HSE06 ΔSCF on r2SCAN+rVV10 geometries predicts that a C atom (in a molecule with no bond to the surface; bonded to 4 C) of intact adsorbed tBuCOOH on hydroxylated α-Al2O3(0001) surface with 15.3 bridging OH groups per nm² (at a coverage of 0.73/nm²) has a core-level C 1s binding energy (from the vacuum level of the adsorbate-free surface, calibrated to one measured line) of 290.27 eV.
PBEsol ΔSCF on r2SCAN+rVV10 geometries gives a C atom (bonded to O and Co, and to O of the surface) of intact adsorbed CoCp(CO)2 on pristine monoclinic HfO2(-111) (at a coverage of 0.76/nm²) (remark: its lab check passed, but had no case like this; less sure, as electrons probably drifted into a level that the hole pulls down) a core-level C 1s binding energy (from the vacuum level of the adsorbate-free surface, calibrated to one measured line) of 292.17 eV.